Simulation summary

r²SCAN+D4 run on YNbN2I2 (P2/c, No. 13) finished: ρ_calc = 5.12 g/cc
r²SCAN run on BaCu2Cd(CN)6 (P1) finished: ρ_calc = 2.77 g/cc, energy above the lowest-energy combination of other phases = 322 meV atom⁻¹, E_coh = 5.25 eV atom⁻¹
r²SCAN run on Mn2Ni4SnGe (R-3m, No. 166) finished: ρ_calc = 8.67 g/cc, E_coh = 4.29 eV atom⁻¹, density of states at the Fermi level = 0.51 per eV per atom
r²SCAN run on Na2InSbS4 (P2/m, No. 10) finished: ρ_calc = 3.87 g/cc, energy above the lowest-energy combination of other phases = 43 meV atom⁻¹